a-HfO2 (6.7 OH/nm²), reaction O-H* + HfCp(OMe)3 → O-Hf(C5H5)(OMe)2* + MeOH (HfCp(OMe)3 = (cyclopentadienyl)trimethoxohafnium) at a full inhibitor layer of (dimethylamino)trimethylsilane (bound by SiMe3(NMe2) + H* → SiC3H9* + C2H7N; 2.5 per nm²), 1.19 nm² supercell, gas pressure 10 Pa | transition-state theory on optB88-vdW//r²SCAN+rVV10 (remark: not checked against measurements; one patch of a glass that a learned potential made; with estimated vibrations) | log10 of the net turnover frequency in s⁻¹ at 150 °C, neglecting competing reactions -8.0 | log10 of the net turnover frequency in s⁻¹ at 250 °C, neglecting competing reactions -7.9 | log10 of the net turnover frequency in s⁻¹ at 350 °C, neglecting competing reactions -7.8
clean c-TaN(100), distorted, tetrakis(dimethylamido)hafnium adsorbed on a full inhibitor layer of bis(dimethylamino)dimethylsilane (bound by SiMe2(NMe2)2 → SiC4H12N* + C2H6N*; 1.3 per nm²), less one molecule per cell,, lateral cell area: 1.54 nm² | rev-vdW-DF2//r²SCAN+rVV10 (remark: not checked against measurements; its electronic state is in doubt; the ideal slab's distortion is peculiar to this cell) | molecular adsorption energy, E(surface + molecule) − E(surface) − E(molecule) -3.02 eV
bare TiN(100), H2 adsorbed on a full inhibitor layer of acetic acid (bound by AcOH → C2H3O2* + ½ H2; 5.6 per nm²), 1.78 nm² cell, gas at 10 Pa | transition-state theory on rev-vdW-DF2//r²SCAN+rVV10 (remark: r2SCAN+rVV10 missed its lab check on layers' densities and losses) | lg θ_eq for molecular adsorption at 250 °C, with no reactions considered -8.2
bare Ru(0001), bis(cyclopentadienyl)dimethylhafnium adsorbed on a full inhibitor layer of trimethoxy(propyl)silane (bound by Si(nPr)(OMe)3 → SiC6H15O3* + ½ H2; 1.9 per nm²), 1.57 nm² cell | r²SCAN+rVV10 | closest H···H contact between the adsorbed molecule and the inhibitor layer 2.18 Å | elevation of the precursor's Hf above the highest non-hydrogen atom of the undisturbed layer 2.1 Å | adsorbate net charge from Bader analysis 0.01 e
clean W(110) surface, reaction Hf(NMe2)4 → C8H23HfN4* + H* (by C-H scission; Hf(NMe2)4 = tetrakis(dimethylamido)hafnium) at a full inhibitor layer of octylphosphonic acid (bound by OctPO3H2 → PC8H18O3* + ½ H2; 5.4 per nm²), 1.48 nm² supercell, gas pressure 10 Pa | transition-state theory on optB88-vdW//r²SCAN+rVV10 (remark: not checked against measurements; a surface atom is drawn up, over an unknown barrier; from a constrained structure, not a true saddle; its electronic state is in doubt; with estimated vibrations) | common logarithm of the forward reaction rate coefficient (per second, from the adsorbed state) at 250 °C -116.6
bare NiSi(010) surface, indexed in Pnma with b as the shortest axis, reaction Hf(NMe2)4 → Hf(NMe2)3* + NMe2* (Hf(NMe2)4 = tetrakis(dimethylamido)hafnium) at a full inhibitor layer of aniline (bound by aniline → C6H6N* + H*; 2.7 per nm²), lateral cell area: 1.13 nm² | optB88-vdW//r²SCAN+rVV10 (remark: not checked against measurements; from a constrained structure, not a true saddle; the slab has a lower form) | TS energy relative to separated reactants 1.46 eV | activation barrier relative to the adsorbed state 2.77 eV | shift of the transition-state energy by the inhibitor, inhibited less uninhibited surface, each at its best site 3.45 eV
(0001) surface of wurtzite CoO bearing 5.7 bridging OH groups per square nanometre, representing cobalt native oxide, reaction Hf(NO3)4 → Hf(NO3)3* + NO3*, lateral cell area: 1.40 nm² | HSE06-D3(BJ)//r²SCAN+rVV10 (remark: r2SCAN+rVV10 missed its lab check on barriers; a lower path may exist) | TS energy relative to separated reactants -1.86 eV
bare Mo(110), reaction MoO2Cl2 → MoO2Cl* + Cl* at a full inhibitor layer of benzenethiol (bound by PhSH → C6H5S* + ½ H2; 2.0 per nm²), 1.54 nm² cell, gas at 10 Pa | transition-state theory on optB88-vdW//r²SCAN+rVV10 (remark: not checked against measurements; the inhibitors move aside, over an unknown barrier; with estimated vibrations) | Arrhenius parameter E_a for the rate constant from the adsorbed state at 400 °C 0.47 eV | common logarithm of the forward reaction rate coefficient (per second, from the adsorbed state) at 400 °C 9.7 | log10 of the backward rate constant (s⁻¹) at 400 °C 4.0 | log10 of the reactive uptake coefficient at 400 °C 0.0